First-principles data

NiCd₃ (Pm3̄m, no. 221)
functional: GGA-PBE
density of states within about 0.2 eV of the Fermi level: 0.406 states/eV per atom
mean Fermi velocity: 9.056 10⁵ m/s
shear modulus (Hill average): 28.88 GPa
Young's modulus (Hill average): 78.92 GPa
elastic constant C11: 118.2 GPa
elastic constant C12: 88.67 GPa

PtNi3 (P2/m), at 8 GPa
functional: GGA-PBE
density of states within about 0.2 eV of the Fermi level: 1.381 states/eV per atom
mean Fermi velocity: 2.777 10⁵ m/s
spin polarisation near the Fermi level: -52.00 %
largest spin moment on one atom: 0.675 μB

CoPt₂Ni (Pmmm, no. 47), +3% biaxial strain in the (100) plane
functional: LDA
density of states within about 0.2 eV of the Fermi level: 1.268 states/eV per atom
mean Fermi velocity: 2.981 10⁵ m/s
spin polarisation near the Fermi level: -45.72 %
largest spin moment on one atom: 1.876 μB

Ti₂Au₃In₃ (Amm2, no. 38), at 3 GPa
functional: GGA-PBEsol
density of states within about 0.2 eV of the Fermi level: 0.641 states/eV per atom

CsCl-type PdLi (Pm-3m)
functional: GGA-PBEsol
density of states within about 0.2 eV of the Fermi level: 0.356 states/eV per atom
mean Fermi velocity: 7.344 10⁵ m/s
shear modulus (Hill average): 30.29 GPa
Young's modulus (Hill average): 81.16 GPa
elastic constant C11: 103.2 GPa
elastic constant C12: 74.90 GPa

InBi (Immm, no. 71)
functional: r²SCAN
density of states within about 0.2 eV of the Fermi level: 0.401 states/eV per atom
mean Fermi velocity: 12.45 10⁵ m/s

HfTiNbN3 (Imm2)
functional: GGA-PBEsol
density of states within about 0.2 eV of the Fermi level: 0.352 states/eV per atom

ZrNbIr₂ (Amm2, no. 38)
functional: r²SCAN
density of states within about 0.2 eV of the Fermi level: 0.575 states/eV per atom
mean Fermi velocity: 4.155 10⁵ m/s

Ag₅CuGe₂ (Pmm2, no. 25), on the lattice of Ag5CuSn2
functional: r²SCAN
density of states within about 0.2 eV of the Fermi level: 0.276 states/eV per atom

K₂Au₃ (Immm, no. 71), +3.6% biaxial strain in the (001) plane
functional: GGA-PBEsol
density of states within about 0.2 eV of the Fermi level: 0.208 states/eV per atom
mean in-plane stress, positive in tension: 4.063 GPa

MgNbSc₂ (Pmm2, no. 25), at 8 GPa
functional: GGA-PBEsol
density of states within about 0.2 eV of the Fermi level: 1.129 states/eV per atom

Sn4Ge3Si3 (R3m), +3.6% shear strain between [11-20] and [0001]
functional: GGA-PBE
density of states within about 0.2 eV of the Fermi level: 0.103 states/eV per atom
energy relative to the unstrained cell: 3.130 meV/atom
shear stress: 1.001 GPa

ordered W₀.₅Mo₀.₅N (P3m1, no. 156), +1.8% shear strain between [11-20] and [1-100]
functional: rev-vdW-DF2
density of states within about 0.2 eV of the Fermi level: 0.351 states/eV per atom

TiPtTe4 (P2/m), at 4 GPa
functional: GGA-PBE
density of states within about 0.2 eV of the Fermi level: 0.581 states/eV per atom
largest spin moment on one atom: 0.000 μB

body-centered cubic V
functional: GGA-PBEsol
density of states within about 0.2 eV of the Fermi level: 1.711 states/eV per atom
mean Fermi velocity: 4.100 10⁵ m/s
shear modulus (Hill average): 35.12 GPa
Young's modulus (Hill average): 99.48 GPa
elastic constant C11: 294.9 GPa
elastic constant C12: 149.3 GPa
observed: shear modulus = 46.7 GPa (A2), Young's modulus = 127 GPa, C11 = 228 GPa (cubic, single crystal, 293 K), C12 = 118.7 GPa (bcc, single crystal, 298 K)

MnFeCo₆ (P4/mmm, no. 123), -2.4% uniaxial strain along [110]
functional: r²SCAN
density of states within about 0.2 eV of the Fermi level: 0.724 states/eV per atom
spin polarisation near the Fermi level: -28.10 %
largest spin moment on one atom: 2.838 μB

Mn₃Co₃Ge₂ (Amm2, no. 38)
functional: GGA-PBEsol
density of states within about 0.2 eV of the Fermi level: 1.131 states/eV per atom
spin polarisation near the Fermi level: -11.52 %
largest spin moment on one atom: 1.833 μB

CsCl-type LiAu (Pm-3m), +3% biaxial strain in the (111) plane
functional: r²SCAN
density of states within about 0.2 eV of the Fermi level: 0.214 states/eV per atom
mean Fermi velocity: 11.60 10⁵ m/s
mean in-plane stress, positive in tension: 3.461 GPa

W₂RuAl₅ (P4/mmm, no. 123)
functional: LDA
density of states within about 0.2 eV of the Fermi level: 0.565 states/eV per atom

Ta2VMn (P2/m), -1% biaxial strain in the (001) plane
functional: GGA-PBE
density of states within about 0.2 eV of the Fermi level: 1.002 states/eV per atom
mean Fermi velocity: 3.666 10⁵ m/s
energy relative to the unstrained cell: 2.895 meV/atom
mean in-plane stress, positive in tension: -2.658 GPa

B3SbN2As2 (P3m1)
functional: r²SCAN
density of states within about 0.2 eV of the Fermi level: 0.145 states/eV per atom

Ta₃Al₅ (Pmmm, no. 47)
functional: LAK
density of states within about 0.2 eV of the Fermi level: 0.422 states/eV per atom

Nb₂CoAlS₂ (Pm, no. 6)
functional: r²SCAN
density of states within about 0.2 eV of the Fermi level: 0.344 states/eV per atom

In₂Al₂O₃S₃ (R3, no. 146), at 5 GPa
functional: RPBE
density of states within about 0.2 eV of the Fermi level: 0.151 states/eV per atom